Computed values

Compound	Symmetry	Case	Method	Remark	Direct multiphonon capture cross-section at 300 K (electron capture at charge 0) [cm²]	Direct multiphonon capture cross-section at 150 K (electron capture at charge 0) [cm²]	Direct multiphonon capture cross-section at 450 K (electron capture at charge 0) [cm²]	Direct multiphonon capture coefficient at 300 K (electron capture at charge 0) [cm³/s]	Activation energy of the capture cross-section near 300 K (electron capture at charge 0) [eV]
monoclinic HfO2	#14	Zr at the Hf position (ZrHf), total magnetic moment 0 μB for q = 0 and 1 μB for q = -1	HSE06 + one-dimensional multiphonon theory	from an extrapolated curve; near or past the s-wave limit, so it only shows fast capture; such values missed their lab check badly, and real capture can be far faster	1.2e-15	3.3e-16	2.7e-15	1.1e-08	0.06